Simulation summary

| formula | space group | method | remark | formation enthalpy [eV atom⁻¹] |
|---|---|---|---|---|
| Ca₂LaO₂ | R3̄m | LDA | doubtful: it includes the strain energy of another functional's geometry | -2.4 |
| LaAgPt2Al2 | Cccm | rSCAN | doubtful: it includes the strain energy of another functional's geometry | -0.9 |
| Na₂LaInTe₄ | P2/m | r2SCAN | - | -1.1 |
| BaAg₂Si₂ | I4/mmm | r2SCAN-L | - | -0.2 |
| InYAuAg | F4̄3m | rSCAN | doubtful: it includes the strain energy of another functional's geometry | -0.6 |
| NaAg₂BiBrCl₅ | P1 | r2SCAN | - | -1.1 |
| Sc₄PdNi₂Cu | R3̄m | vdW-DF-C09 | - | -0.6 |
| ZrPtZnIn | F4̄3m | SevenNet-l3i5 (machine-learned potential) | - | -0.5 |
| Sc₂TiAl | Fm3̄m | HSE06 | doubtful | -0.3 |
| Sr2AuP | R3m | rSCAN | doubtful: it includes the strain energy of another functional's geometry | -1.0 |
| Ga₇As₆N | I4̄m2 | LDA | doubtful: it includes the strain energy of another functional's geometry | -0.3 |
| Ta₂CoIr₃ | R3̄m | HSE06 | - | -0.2 |